Calculated properties

Crystal & System & Method & Remark & Lowest removal energy found among the sites, with any ligands supplied by the surface [eV] \\
\hline
initially bare Si(111)-(2×2) adatom–rest-atom surface after adsorption of 5.9 HBr per nm² & removal of one surface atom as SiBr2(g), 1.53 nm² cell & RPBE//r2SCAN+rVV10 & not checked against measurements; a rebuilt layer, which a real surface needn't reach; an upper bound & 0.70 \\